* barium yttrium oxide (BaY₂O₄) (#63): PBE average volume per atom 16.1 Å3/atom